Computed values

We ran HSE06 on Zn2NiO4 (zinc nickel oxide) (P4122) and found that its calculated band gap is 2.22 eV.
We ran r2SCAN+rVV10 on the (001) surface of GeMoO5 (P4/n) and found that its semi-local DFT ionization potential (IP) is 8.99 eV and its electron affinity at the semilocal level is 6.16 eV.
We ran rev-vdW-DF2 on TiTaS4 (Cc) and found that its formation energy is -1.22 eV/atom.
When the (001) surface plane of WCrAs4 (tungsten chromium arsenide) (C2/m) (slab: large) is calculated with BEEF-vdW, on RPBE's structures, the H adsorption energy (BEEF-vdW) is 0.21 eV.
We ran r2SCAN+rVV10 on BaCa3Te2Se2 (P4/nmm) and found that its ρ_calc is 4.40 g cm⁻³ and its cohesive energy of the solid is 4.51 eV/atom.
We ran r2SCAN on antiperovskite ZnMn3N and found that its ρ_calc is 6.62 g cm⁻³, its ΔE vs. competing phases is -32 meV/atom, its cohesive energy of the solid is 3.56 eV/atom and its electronic DOS g(E_F) is 0.37 per eV per atom.
We ran r2SCAN on the (101) surface plane of Ca-Cu-Zn-In compound CaCu4Zn5In2 (P4/mbm) and found that its workfunction is 4.04 eV.
When BeMo2O4 (beryllium molybdenum oxide) (Pnma) is calculated with r2SCAN+U, the incompressibility is 198 GPa.
When the Co-Al compound Co5Al3 (Cmmm) is calculated with r2SCAN, the formation energy is -0.38 eV/atom.
When Cd6HfO8 (cadmium hafnium oxide) (Fm-3m) is calculated with r2SCAN, the incompressibility is 129 GPa.
When ScTa4C5 (scandium tantalum carbide) (I4/m) is calculated with r2SCAN, the formation energy is -0.79 eV/atom.
We ran r2SCAN on monoclinic Pt3Si and found that its ρ_calc is 17.10 g cm⁻³, its ΔE vs. competing phases is 72 meV/atom, its cohesive energy of the solid is 5.96 eV/atom and its electronic DOS g(E_F) is 0.16 per eV per atom. Experiment gives it a density of 17.56 g/cm³ (α, low-temperature, GePt3 type).
We ran r2SCAN+U on ScMoO3 (scandium molybdenum oxide) (R-3) and found that its calculated band gap is 3.51 eV.
When CaBe2N2 (calcium beryllium nitride) (I4/mcm) is calculated with G0W0 from r2SCAN, the calculated energy difference between the lowest direct and fundamental quasiparticle gaps (G₀W₀ including spin–orbit coupling) is 0.11 eV.
We ran r2SCAN on TaGaLuBaN3 (Cmcm) and found that its formation energy is -1.30 eV/atom.
We ran r2SCAN on Nb2FeAl3 (P63/mmc) and found that its G is 110 GPa and its Young's modulus is 268 GPa.
We ran r2SCAN+rVV10, with faces that a learned potential relaxed and DFT didn't on Sn (P43212) and found that its formation energy of a 5 nm nanoparticle from MLIP-relaxed slabs (no DFT relaxation) is 0.224 eV/atom.
We ran r2SCAN, with faces that a learned potential relaxed and DFT didn't on Fe8B2Sb (P422) and found that its formation energy of a 5 nm nanoparticle from MLIP-relaxed slabs (no DFT relaxation) is 0.219 eV/atom.
We ran HSE06 on BaSi4O9 (Ama2) (carriers: electrons) and found that its HSE06 electron effective mass along the lightest direction is 0.49 mₑ, its HSE06 electron effective mass along the heaviest direction is 0.51 mₑ, its assured electron density-of-states effective mass (HSE06) is 0.49 mₑ, its electron complexity factor (HSE06) is 1, its assured electron complexity factor (HSE06) is 1 and its min[E_CB2(k) − E_CB1(k)] for k near the CBM (HSE06) is 1.13 eV.
We ran r2SCAN+U on Ni2Pd5O12 (nickel palladium oxide) (P2/m) and found that its ⟨γ⟩_Wulff is 0.86 J/m², its relative area of the most exposed facet family in the Wulff construction is 49 %, its particle flatness (Wulff model) is 3.02, its crystal elongation from the Wulff construction is 1.06 and its 5 nm particle formation energy is -0.550 eV/atom.
We ran a fit to the RPA's screening (on r2SCAN's bands) on Cs2AgScCl6 (cesium silver scandium chloride) (Fm-3m) and found that its reciprocal screening length is 1.27 Å⁻¹.
When CuMg6Ni11O18 (copper magnesium nickel oxide) (P-1) is calculated with r2SCAN+U, the ρ_calc is 5.73 g cm⁻³ and the ΔE vs. competing phases is 17 meV/atom.
When interstitial H in MgCd2BeTe4 (I-4) is calculated with PBEsol, the relaxation volume Ω_rel of an interstitial hydrogen atom is -2.2 Å3 and the change in total magnetization of the cell upon insertion of one H atom is 0.00 μB.
When ordered GaTe0.75Se0.25 (P63/mmc) is calculated with r2SCAN+rVV10, the ρ_calc is 5.32 g cm⁻³, the ΔE vs. competing phases is 15 meV/atom and the cohesive energy of the solid is 3.26 eV/atom.
We ran r2SCAN on olivine-type MnCaGeO4 and found that its site magnetic moment (max.) is 4.14 μB, its J_s is 0.00 T and its energy change from FM to the most stable non-FM ordering is -24 meV per magnetic atom.
When Bi2Ru2O7 (bismuth ruthenium oxide) (Fd-3m) is calculated with r2SCAN, the cell volume per atom is 12.5 A^3/atom.
We ran r2SCAN on the (01-15) surface plane of SrZr3N4 (strontium zirconium nitride) (R-3m) and found that its specific surface energy is 1.44 J/m².
When a Heusler SnHfRu2(111) slab (Fm-3m) is calculated with r2SCAN, the specific surface energy is 2.71 J/m².
We ran RPBE on the (231) surface plane of MnRhGe (manganese rhodium germanide) (Ima2) (slab: large) and found that its RPBE-calculated oxygen adsorption energy ΔE_O* is -0.14 eV.
When SrNbCN (Pmmn) is calculated with r2SCAN, the formation energy is -0.86 eV/atom.
When NaNi2O4 (sodium nickel oxide) (R-3m) is calculated with r2SCAN+U, the formation energy is -1.13 eV/atom.
When YGaS2 (yttrium gallium sulfide) (R-3m) is calculated with r2SCAN, the incompressibility is 47 GPa.